DFT results

r2SCAN gives Zr2ON2 in P1, #1 a single-crystal elastic constant C11 of 346 GPa, a single-crystal elastic constant C12 of 140 GPa, a single-crystal elastic constant C13 of 144 GPa, a single-crystal elastic constant C22 of 346 GPa, a single-crystal elastic constant C23 of 148 GPa and a single-crystal elastic constant C33 of 349 GPa.
r2SCAN predicts that Ga3Rh4Mn in Pmmm, #47 has a Ga 4p orbital occupancy per atom of 2.1 and an EF-referenced center of mass of the occupied Ga 4p partial DOS of -4.45 eV.
r²SCAN+rVV10 predicts that Bi2SnIn in Fm-3m, #225 has a colour parameter L* of 89, a CIE 1976 a* coordinate of 6, a b* value of -4 and a CIE 1976 a,b chroma of 7.
r2SCAN gives RuPtLi4O6 in C2, #5 a closest Ru–O contact distance of 1.99 Å, a closest Pt–O contact distance of 2.02 Å and a closest Li–O contact distance of 2.07 Å.
r²SCAN+rVV10 gives AuInS2 in P21 a mean atomic volume of 24.1 Å³ per atom.
r2SCAN gives Rh2MgTe in P4/mmm, #123 a single-crystal elastic constant C11 of 202 GPa, a single-crystal elastic constant C12 of 107 GPa, a single-crystal elastic constant C13 of 125 GPa, a single-crystal elastic constant C33 of 198 GPa, a single-crystal elastic constant C44 of 48.3 GPa and a single-crystal elastic constant C66 of 88.9 GPa.
r2SCAN predicts that AlInScY in P4mm, #99 has a hyperbolic window width of 0.00 eV and a mean imaginary part of the interband dielectric function from 800 to 2500 nm of 29.
r²SCAN+rVV10 gives ThPb3Tl2Te6 in C2/m, #12 a mean atomic volume of 35.4 Å³ per atom.